compound, functional, remark, energy at the lower step edge relative to the terrace [eV]
Mg adatom at a close-packed Cu(100) step, GGA-PBEsol, -, -0.469
a single Pt adatom at a B step (with a triangular microfacet) of Rh(111), GGA-PBEsol, -, -1.059
Ti adatom at a close-packed Pt(100) step, r²SCAN+rVV10, "the adatom is metastable, as it's lower once it enters or rearranges the surface; the program warned about an electronic state", -0.346
single Ti adatom at a triangular-microfacet step edge (B step) on the (111) face of Ag, RPBE, "the adatom is metastable, as it's lower once it enters or rearranges the surface", -0.647
"single tantalum adatom at an A-type step, with its square microfacet, on Al(111)", GGA-PBEsol, "a lower site may have been missed; the adatom is metastable, as it's lower once it enters or rearranges the surface", -1.567
"single gold adatom at an A-type step, with its square microfacet, on Pd(111)", RPBE, the slab's magnetism may be an artefact, -0.542